Calculated properties

Pd2Li13 (P-1) was studied in PET-OMat-S (machine-learned potential), where its bulk modulus equals 19 GPa.
Within BEEF-vdW, Sr2TaNO3 (Immm, No. 71) (at 4 GPa) is found to have a hole mass (harmonic mean over directions) of 0.362 m_e.
Within r2SCAN, Ag9Cu (Pmmm, No. 47) is found to have a density of 10.25 g/cm³ and a mean distance to the nearest neighbour of 2.818 Å.
Within r2SCAN+rVV10, C14H14N4O4 (P-1, No. 2) (+3% biaxial strain in the (001) plane, other dimensions held) (remark: doubtful) is found to have a mean electron effective mass of 3.49 m_e.